Calculated properties

[r²SCAN] tetragonal Al1 Rh4 Sc2 Zn1 [P4/mmm]: zz component of the Rh electric-field-gradient tensor in its principal axis system = -0.67 ×10²¹ V/m², EFG asymmetry parameter η at the Rh site = 0.59, zz component of the Zn electric-field-gradient tensor in its principal axis system = 0.22 ×10²¹ V/m², EFG asymmetry parameter η at the Zn site = 0.00, Zn quadrupolar coupling constant CQ (absolute value) = 0.650 MHz, highest pure quadrupole resonance frequency of zinc = 0.195 MHz
[r²SCAN] triclinic Ca2 Ge2 O10 Ti1 Zr1 [P-1]: zz component of the Ge electric-field-gradient tensor in its principal axis system = 3.85 ×10²¹ V/m², EFG asymmetry parameter η at the Ge site = 0.92, Ge quadrupolar coupling constant CQ (absolute value) = 18.3 MHz, highest pure quadrupole resonance frequency of germanium = 2.82 MHz
[r2SCAN+rVV10] tetragonal As1 Sn1 Sr1 [P4/nmm]: zz component of the As electric-field-gradient tensor in its principal axis system = 18.1 ×10²¹ V/m², EFG asymmetry parameter η at the As site = 0.00, As quadrupolar coupling constant CQ (absolute value) = 136 MHz, highest pure quadrupole resonance frequency of arsenic = 68.0 MHz
[r²SCAN] monoclinic P2 Pd8 Sn1 [C2/m]: zz component of the Sn electric-field-gradient tensor in its principal axis system = 7.36 ×10²¹ V/m², EFG asymmetry parameter η at the Sn site = 0.23, zz component of the P electric-field-gradient tensor in its principal axis system = -1.63 ×10²¹ V/m², EFG asymmetry parameter η at the P site = 0.19
[r²SCAN] monoclinic Cd1 O6 Sr2 Te1 [P21/c]: zz component of the Te electric-field-gradient tensor in its principal axis system = 0.64 ×10²¹ V/m², EFG asymmetry parameter η at the Te site = 0.52
[r²SCAN] tetragonal Pd3 Pt1 S4 [P42/m]: zz component of the S electric-field-gradient tensor in its principal axis system = -4.81 ×10²¹ V/m², EFG asymmetry parameter η at the S site = 0.27, S quadrupolar coupling constant CQ (absolute value) = 8.07 MHz, highest pure quadrupole resonance frequency of sulfur = 4.08 MHz
[r²SCAN] tetragonal Nb1 Pt9 Y2 [P4/mmm]: zz component of the Y electric-field-gradient tensor in its principal axis system = 0.75 ×10²¹ V/m², EFG asymmetry parameter η at the Y site = 0.00, zz component of the Nb electric-field-gradient tensor in its principal axis system = -2.18 ×10²¹ V/m², EFG asymmetry parameter η at the Nb site = 0.00, Nb quadrupolar coupling constant CQ (absolute value) = 16.9 MHz, highest pure quadrupole resonance frequency of niobium = 2.81 MHz
[r2SCAN+rVV10] KNaGa2Cl8 [R-3]: zz component of the K electric-field-gradient tensor in its principal axis system = -0.42 ×10²¹ V/m², EFG asymmetry parameter η at the K site = 0.00, K quadrupolar coupling constant CQ (absolute value) = 0.616 MHz, highest pure quadrupole resonance frequency of potassium = 0.308 MHz, zz component of the Na electric-field-gradient tensor in its principal axis system = -0.085 ×10²¹ V/m², EFG asymmetry parameter η at the Na site = 0.00
[r²SCAN] orthorhombic Au1 Pt1 Rh1 Zr1 [Pmmm]: zz component of the Zr electric-field-gradient tensor in its principal axis system = 1.27 ×10²¹ V/m², EFG asymmetry parameter η at the Zr site = 0.65, Zr quadrupolar coupling constant CQ (absolute value) = 5.42 MHz, highest pure quadrupole resonance frequency of zirconium = 1.52 MHz, zz component of the Rh electric-field-gradient tensor in its principal axis system = -6.95 ×10²¹ V/m², EFG asymmetry parameter η at the Rh site = 0.31
[r²SCAN] hexagonal As2 Ge1 Hf3 Ru3 [P-62m]: zz component of the Hf electric-field-gradient tensor in its principal axis system = -12.1 ×10²¹ V/m², EFG asymmetry parameter η at the Hf site = 0.28, Hf quadrupolar coupling constant CQ (absolute value) = 989 MHz, highest pure quadrupole resonance frequency of hafnium = 210 MHz, zz component of the Ru electric-field-gradient tensor in its principal axis system = -4.87 ×10²¹ V/m², EFG asymmetry parameter η at the Ru site = 0.16
[r²SCAN] TaWMo [I4mm]: zz component of the Ta electric-field-gradient tensor in its principal axis system = 1.34 ×10²¹ V/m², EFG asymmetry parameter η at the Ta site = 0.00, Ta quadrupolar coupling constant CQ (absolute value) = 103 MHz, highest pure quadrupole resonance frequency of tantalum = 22.0 MHz, zz component of the W electric-field-gradient tensor in its principal axis system = -1.17 ×10²¹ V/m², EFG asymmetry parameter η at the W site = 0.00
[r²SCAN] tetragonal Ga1 Pt4 V5 [P4/mmm]: zz component of the Ga electric-field-gradient tensor in its principal axis system = -8.31 ×10²¹ V/m², EFG asymmetry parameter η at the Ga site = 0.00, Ga quadrupolar coupling constant CQ (absolute value) = 34.3 MHz, highest pure quadrupole resonance frequency of gallium = 17.2 MHz
[r2SCAN+rVV10] triclinic C24H24F6PS16 [P-1]: zz component of the P electric-field-gradient tensor in its principal axis system = -0.22 ×10²¹ V/m², EFG asymmetry parameter η at the P site = 0.34
[r²SCAN] tetragonal Hf1 Ti1 Zn1 Zr1 [P4mm]: zz component of the Hf electric-field-gradient tensor in its principal axis system = -2.58 ×10²¹ V/m², EFG asymmetry parameter η at the Hf site = 0.00, Hf quadrupolar coupling constant CQ (absolute value) = 210 MHz, highest pure quadrupole resonance frequency of hafnium = 45.1 MHz, zz component of the Zr electric-field-gradient tensor in its principal axis system = -1.70 ×10²¹ V/m², EFG asymmetry parameter η at the Zr site = 0.00
[r²SCAN] Mg2Ir3PtGe4 [P-4m2]: zz component of the Mg electric-field-gradient tensor in its principal axis system = 1.05 ×10²¹ V/m², EFG asymmetry parameter η at the Mg site = 0.01, Mg quadrupolar coupling constant CQ (absolute value) = 5.04 MHz, highest pure quadrupole resonance frequency of magnesium = 1.51 MHz
[r²SCAN] FeNi3P2 [Ibam]: zz component of the Fe electric-field-gradient tensor in its principal axis system = -1.32 ×10²¹ V/m², EFG asymmetry parameter η at the Fe site = 0.26, zz component of the P electric-field-gradient tensor in its principal axis system = -4.91 ×10²¹ V/m², EFG asymmetry parameter η at the P site = 0.48
[r2SCAN+U] rhombohedral Al1 Cr3 Na4 O8 [R-3m]: zz component of the Al electric-field-gradient tensor in its principal axis system = 0.68 ×10²¹ V/m², EFG asymmetry parameter η at the Al site = 0.01, Al quadrupolar coupling constant CQ (absolute value) = 2.41 MHz, highest pure quadrupole resonance frequency of aluminum = 0.722 MHz, zz component of the Cr electric-field-gradient tensor in its principal axis system = 1.15 ×10²¹ V/m², EFG asymmetry parameter η at the Cr site = 0.28
[r²SCAN] tetragonal Fe1 Ir5 [P4/mmm]: zz component of the Fe electric-field-gradient tensor in its principal axis system = -1.12 ×10²¹ V/m², EFG asymmetry parameter η at the Fe site = 0.00
[r²SCAN] Na5PaS5 [C2/m]: zz component of the Pa electric-field-gradient tensor in its principal axis system = 21.6 ×10²¹ V/m², EFG asymmetry parameter η at the Pa site = 0.21
[r²SCAN] orthorhombic Au1 Sc2 Y1 [Cmcm]: zz component of the Y electric-field-gradient tensor in its principal axis system = -3.07 ×10²¹ V/m², EFG asymmetry parameter η at the Y site = 0.88, zz component of the Sc electric-field-gradient tensor in its principal axis system = -0.90 ×10²¹ V/m², EFG asymmetry parameter η at the Sc site = 0.92, Sc quadrupolar coupling constant CQ (absolute value) = 4.79 MHz, highest pure quadrupole resonance frequency of scandium = 0.932 MHz
[r²SCAN] tetragonal Bi2 La1 Rh2 [P4/nmm]: zz component of the La electric-field-gradient tensor in its principal axis system = 2.12 ×10²¹ V/m², EFG asymmetry parameter η at the La site = 0.00, La quadrupolar coupling constant CQ (absolute value) = 10.5 MHz, highest pure quadrupole resonance frequency of lanthanum = 2.26 MHz
[r2SCAN+rVV10] triclinic Br8 Hg2 La1 Rb1 [P-1]: zz component of the Rb electric-field-gradient tensor in its principal axis system = -2.80 ×10²¹ V/m², EFG asymmetry parameter η at the Rb site = 0.50, Rb quadrupolar coupling constant CQ (absolute value) = 9.04 MHz, highest pure quadrupole resonance frequency of rubidium = 4.71 MHz, zz component of the La electric-field-gradient tensor in its principal axis system = -6.21 ×10²¹ V/m², EFG asymmetry parameter η at the La site = 0.42
[r²SCAN] tetragonal Ga1 Mg2 Rh4 Ti1 [P4/mmm]: zz component of the Ga electric-field-gradient tensor in its principal axis system = 0.42 ×10²¹ V/m², EFG asymmetry parameter η at the Ga site = 0.00, Ga quadrupolar coupling constant CQ (absolute value) = 1.72 MHz, highest pure quadrupole resonance frequency of gallium = 0.862 MHz
[r²SCAN] orthorhombic Cu1 In1 Nb1 Zn1 [Pmmm]: zz component of the In electric-field-gradient tensor in its principal axis system = 16.2 ×10²¹ V/m², EFG asymmetry parameter η at the In site = 0.16, In quadrupolar coupling constant CQ (absolute value) = 301 MHz, highest pure quadrupole resonance frequency of indium = 50.1 MHz
[r²SCAN] hexagonal Mg1 Y1 Zn4 [P6/mmm]: zz component of the Y electric-field-gradient tensor in its principal axis system = -2.73 ×10²¹ V/m², EFG asymmetry parameter η at the Y site = 0.00, zz component of the Mg electric-field-gradient tensor in its principal axis system = -0.48 ×10²¹ V/m², EFG asymmetry parameter η at the Mg site = 0.00, Mg quadrupolar coupling constant CQ (absolute value) = 2.33 MHz, highest pure quadrupole resonance frequency of magnesium = 0.698 MHz
[r2SCAN+rVV10] orthorhombic As4 Ba3 Pd1 [Immm]: zz component of the As electric-field-gradient tensor in its principal axis system = 24.6 ×10²¹ V/m², EFG asymmetry parameter η at the As site = 0.68, As quadrupolar coupling constant CQ (absolute value) = 185 MHz, highest pure quadrupole resonance frequency of arsenic = 99.3 MHz
[r2SCAN+U] cubic Ba2 Mn1 O6 Po1 [Fm-3m]: zz component of the O electric-field-gradient tensor in its principal axis system = 10.5 ×10²¹ V/m², EFG asymmetry parameter η at the O site = 0.00, O quadrupolar coupling constant CQ (absolute value) = 6.49 MHz, highest pure quadrupole resonance frequency of oxygen = 1.95 MHz
[r2SCAN+rVV10] orthorhombic Cs2 P2 Sn1 [Ibam]: zz component of the Cs electric-field-gradient tensor in its principal axis system = 7.37 ×10²¹ V/m², EFG asymmetry parameter η at the Cs site = 0.92, Cs quadrupolar coupling constant CQ (absolute value) = 0.611 MHz, highest pure quadrupole resonance frequency of cesium = 0.119 MHz, zz component of the Sn electric-field-gradient tensor in its principal axis system = -2.00 ×10²¹ V/m², EFG asymmetry parameter η at the Sn site = 0.03
[r²SCAN] orthorhombic Al2 Ir1 Ti8 [Immm]: zz component of the Al electric-field-gradient tensor in its principal axis system = -1.08 ×10²¹ V/m², EFG asymmetry parameter η at the Al site = 0.89, Al quadrupolar coupling constant CQ (absolute value) = 3.83 MHz, highest pure quadrupole resonance frequency of aluminum = 1.03 MHz
[r²SCAN] tetragonal potassium tetraperoxovanadate(V) [I-42m]: zz component of the V electric-field-gradient tensor in its principal axis system = -9.93 ×10²¹ V/m², EFG asymmetry parameter η at the V site = 0.00, V quadrupolar coupling constant CQ (absolute value) = 12.5 MHz, highest pure quadrupole resonance frequency of vanadium = 2.68 MHz
[r²SCAN] orthorhombic Gd1 Ge1 Ni1 Si1 [Cmcm]: zz component of the Si electric-field-gradient tensor in its principal axis system = -3.66 ×10²¹ V/m², EFG asymmetry parameter η at the Si site = 0.15
[r2SCAN+U+rVV10] trigonal Br6 Cs1 Tl1 W1 [P-31c]: zz component of the W electric-field-gradient tensor in its principal axis system = 28.9 ×10²¹ V/m², EFG asymmetry parameter η at the W site = 0.00, zz component of the Br electric-field-gradient tensor in its principal axis system = 27.0 ×10²¹ V/m², EFG asymmetry parameter η at the Br site = 0.32, Br quadrupolar coupling constant CQ (absolute value) = 202 MHz, highest pure quadrupole resonance frequency of bromine = 103 MHz